Task: estimate the r²SCAN-D4//ωB97X-D3(BJ) result for the gas-phase dissociation IrI4 → IrI3 + I (remark: not checked against measurements; a ground state's spin is unsure).
Answer: ΔE_diss(0 K) 2.20 eV